Q: What does HSE06 give for Y on the Si site (Y_Si) in zircon-type HfSiO4 (remark: this charge state isn't settled)?
A: The r_min(Y–O), charge state q = +3 is 1.98 Å, the displacement of Y from the lattice site in charge state +3 is 1.54 Å, the r_min(Y–O), charge state q = +2 is 2.02 Å, the displacement of Y from the lattice site in charge state +2 is 1.35 Å, the r_min(Y–O), charge state q = +1 is 2.01 Å and the displacement of Y from the lattice site in charge state +1 is 0.66 Å.

Q: What does r²SCAN give for Y on the Zn site (Y_Zn) in wurtzite ZnO (P63mc)?
A: The r_min(Y–O), charge state q = +1 is 2.13 Å and the displacement of Y from the lattice site in charge state +1 is 0.05 Å.

Task: estimate the DD-RSH-CAM result for Y on the Al site (Y_Al) in alpha-Al2O3 (R-3c).
Answer: r_min(Y–O), charge state q = -2 2.11 Å and displacement of Y from the lattice site in charge state -2 0.24 Å

Task: estimate the DD-RSH-CAM result for Y on the Si site (Y_Si) in ZrSiO4 (I41/amd) (remark: this charge state isn't settled).
Answer: r_min(Y–O), charge state q = +3 1.98 Å, displacement of Y from the lattice site in charge state +3 1.55 Å, r_min(Y–O), charge state q = +2 2.02 Å, displacement of Y from the lattice site in charge state +2 1.36 Å, r_min(Y–O), charge state q = -1 2.00 Å and displacement of Y from the lattice site in charge state -1 0.02 Å

Task: estimate the r²SCAN result for Y on the W site (Y_W) in WO3 (P21/c) (remark: this charge state isn't settled).
Answer: r_min(Y–O), charge state q = -1 2.11 Å, displacement of Y from the lattice site in charge state -1 0.17 Å, r_min(Y–O), charge state q = -3 2.13 Å and displacement of Y from the lattice site in charge state -3 0.07 Å